Computed values

## bixbyite indium sesquioxide, substitutional N impurity at the O site, +3 charge state with 2 unpaired electrons, N displaced from the lattice site on relaxation
DFT-PBEsol results
remark: rough, as an atom is too loosely held to be harmonic
stretching constant k(N–O) for the nearest O among atoms neighboring N or its starting site: 48.2 eV/Å²
stretching constant k(N–In) for the nearest In among atoms neighboring N or its starting site: 4.2 eV/Å²
N–In stretching force constant for the 2nd nearest In atom among the neighbors of N and of its initial site: 0.2 eV/Å²
N–In stretching force constant for the 3rd nearest In among the neighbors of N and of its initial site: 0.1 eV/Å²
longitudinal spring constant between nitrogen and its 4th nearest indium atom among the neighbors of its relaxed and initial positions: 0.0 eV/Å²

## rock-salt magnesia, N interstitial, net charge -1 e
DFT-r2SCAN results
remark: rough, as an atom is too loosely held to be harmonic
k_stretch(N–O) for the nearest O: 27.3 eV/Å²
harmonic nitrogen–magnesium stretch constant for the 2 closest magnesium atoms: 13.3 eV/Å²
N–Mg stretching force constant for the 3rd to 4th nearest Mg atoms: 5.7 eV/Å²